Calculated properties

* Ir4Ge3B (Pm): r2SCAN bulk modulus B0 196 GPa
* SnCo16Si15 (R3, rhombohedral): r2SCAN bulk modulus B0 235 GPa
* Bi2CuSb2 (R-3m, rhombohedral): r²SCAN+D4 bulk modulus B0 35 GPa
* Ti6Al3Na2RbN12 (P-3m1, trigonal): r²SCAN+rVV10 bulk modulus B0 187 GPa
* CuN2O6 (R-3, rhombohedral): r²SCAN+U+rVV10 bulk modulus B0 17 GPa
* Dy2NiSn6 (Cmmm): r2SCAN bulk modulus B0 70 GPa
* Ac2CuGa3 (P6/mmm): r2SCAN bulk modulus B0 63 GPa
* GaCo3Y2 (P63/mmc, hexagonal): r2SCAN bulk modulus B0 101 GPa
* HgSiTe2 (I4/mcm, tetragonal): r²SCAN+rVV10 bulk modulus B0 15 GPa
* ThAl2La6BaN6 (Amm2, orthorhombic): r2SCAN bulk modulus B0 79 GPa
* Be5Hf3Si (P-6m2, hexagonal): r2SCAN bulk modulus B0 140 GPa
* ZrNiSi (Pnma): r2SCAN bulk modulus B0 173 GPa
* Ag3NaO4 (P21/c, monoclinic): r2SCAN bulk modulus B0 71 GPa
* IrTe3 (Im-3, cubic): r²SCAN+rVV10 bulk modulus B0 85 GPa
* Rh2CaP (Cmcm, orthorhombic): r2SCAN bulk modulus B0 139 GPa
* LaAlF6 (R-3): r2SCAN bulk modulus B0 90 GPa